the insertion reaction TiBr4 + SiCl2 → Ti(SiBrCl2)Br3 in the gas phase was studied in PBE0-D3(BJ)//ωB97X-D3(BJ) (remark: the same calculation in ωB97M-V missed its lab check on activation energies; part of the path wasn't followed, so the barrier may be higher), where its Δ‡H at 298 K referenced to the separated reactants (singlet reaction path) equals 9.6 kJ mol⁻¹.

A surface O atom (bonded to 2 H and Hf; donating an H bond to F; 0.2 Å above the adsorbate-free surface's top heavy atom) beside intact adsorbed hexafluorobutadiene on hydroxylated monoclinic HfO2(-111), with 2.3 terminal OH and 2.3 bridging OH per nm² (coverage 0.76 per nm²) was studied in r2SCAN+rVV10 (remark: a bond of the surface opens), where its d_O-H equals 0.97 angstrom, its d_O-Hf equals 2.28 angstrom and its d(H···F) of the donated H-bond equals 1.89 angstrom.

Within optB88-vdW//r2SCAN+rVV10, MoCl5 adsorbed on a full inhibitor layer of thiophene (bound by thiophene → C4H4S*; 2.7 per nm²) on W(110) (clean surface) (1.48 nm² supercell) (remark: not checked against measurements; the adsorbed precursor is ionized, so this holds only at about one per cell) is found to have an energy of molecular adsorption, with negative values meaning bound of -1.72 eV.

B hopping between interstitial positions in MnP-type NiSi (Pnma, #62) (path: the lowest for long-range travel along one line) was studied in DFT (PBEsol) (remark: not checked against measurements), where its activation energy for migration equals 1.02 eV.

Within ωB97X-D3(BJ), gaseous LaFCl2⁺ (doublet, cation of: dichlorofluorolanthanum) is found to have a zero-point energy correction of 0.096 eV.

The reaction O-H* + SiH2I2 → O-SiH2I* + HI (first ligand exchange) on α-cristobalite SiO2(101) with single silanols (one OH per surface Si) at 4.9 per nm² (1.63 nm² surface cell) was studied in transition-state theory on ωB97M-V//r2SCAN+rVV10 (remark: r2SCAN+rVV10 missed its lab check on barriers), where its log10 k_ads→TS (k in s⁻¹) at 300 °C equals 5.1 and its log10 k_ads→TS (k in s⁻¹) at 400 °C equals 6.1.

the gas-phase dissociation SiEtCl⁻ → SiEt⁻ + Cl was studied in ωB97M-V//ωB97X-D3(BJ) (remark: not checked against measurements), where its 0 K dissociation energy equals 4.67 eV.

the hydrogen-transfer step H2O2* + Me-amd* → OOH* + HMe-amd* over Ir(111) (HMe-amd: N,N'-dimethylacetamidine, Me-amd: N,N'-dimethylacetamidinate) was studied in RPBE//rev-vdW-DF2 (remark: not checked against measurements), where its reaction energy at infinite separation of the adsorbed species equals 0.45 eV.

BF(a) + H(a) → HF(a) + B(a) on Rh(111) was studied in rev-vdW-DF2 (remark: not checked against measurements), where its reaction energy at infinite separation of the adsorbed species equals 2.23 eV.

Cl impurity at the coincidence-matched Cu(111)/bilayer-graphene heterointerface (most stable site, one solute atom per 0.66 nm², matched at 12:13 surface cells, rotated by 16.1°, graphene strained by -1.5% and -1.5%) was studied in r2SCAN+rVV10 (remark: an idealized interface, with no sites tried inside the graphene), where its distance from the Cl solute to the nearest Cu atom equals 2.36 angstrom, its distance from the Cl solute to the nearest C atom equals 2.95 angstrom, its Bader charge on the Cl solute atom equals -0.59 e, its Hirshfeld spin moment of the Cl solute equals 0.00 μ_B and its Voronoi atomic volume of segregated Cl equals 16.8 Å3.

gaseous SnHBr2 (name: dibromohydridotin) was studied in ωB97M-V//ωB97X-D3(BJ), where its Sn 5p character of the added electron's orbital in the geometry-optimised anion equals 36 %, its Br 4p character of the added electron's orbital in the geometry-optimised anion equals 27 %, its Sn 5s character of the added electron's orbital in the geometry-optimised anion equals 22 %, its H 1s character of the added electron's orbital in the geometry-optimised anion equals 13 % and its excess-electron orbital RMS radius (optimised anion) equals 2.2 angstrom.

Within r2SCAN meta-GGA, interstitial H in beta-Si3N4 (P63/m) (charge +1, atom: N with 1 H at 1.08 Å and 3 Si at 1.83 Å, 1.1 Å from the defect) is found to have a ground-state partial charge on nitrogen from Bader analysis of -2.13 e and a change in N Bader charge relative to the perfect crystal of 0.18 e.

A C atom (in C6H18N3Ti; bonded to 3 H and N; one of 6 alike) of the adsorbed product of the step O-H* + Ti(NMe2)4 → O-Ti(NMe2)3* + HNMe2 on amorphous InGaZnO4 surface with OH at an areal density of 6.9 nm⁻² (adsorbate coverage of 0.86 per nm²) was studied in HSE06 ΔSCF on r2SCAN+rVV10 geometries (remark: its lab check passed, but had no case like this; one small patch, and a learned potential made the glass; the surface is metastable, as it has a lower form; the product may have lower forms), where its binding energy E_b of the carbon 1s level with respect to the vacuum level of the surface without adsorbates (calibrated to one measured line) equals 290.28 eV.

Within ωB97X-D3(BJ), gaseous CF2=C=CF2 (name: tetrafluoroallene) is found to have a distance between bonded carbon and fluorine atoms of 1.318 angstrom and a bond distance R(C-C) of 1.294 angstrom.

Within RPBE//r2SCAN+rVV10, the reaction C4H10O3P* + H2 → BuPO3H2 + H* at a full inhibitor layer of butylphosphonic acid (bound by BuPO3H2 → PC4H10O3* + ½ H2; 5.4 per nm²) on Cu(111) (clean surface) (1.48 nm² supercell) (remark: r2SCAN+rVV10 missed its lab check on layers' densities and losses; includes a rearrangement of the surface; other bonds change too; the saddle may be that of another motion; the top comes before the co-reactant splits) is found to have a transition-state energy relative to the adsorbed state of 1.45 eV.

the gas-phase reaction Hf(CH3O)3Cp + cyclo[NHSiH2NHSiH2] → Hf(NHSiH2NHSiH2(cyclo[CHCHCHCHCH]))(CH3O)3 (second reactant: a molecular model of a silazane ring of two Si; surface modeled: silicon nitride) was studied in PW6B95-D3(BJ)//ωB97X-D3(BJ) (remark: not checked against measurements; the new group bends back onto the metal, which a surface may not allow; a structure keeps a stray imaginary mode), where its enthalpy change from reactants to products at 298 K equals -13.1 kJ mol⁻¹.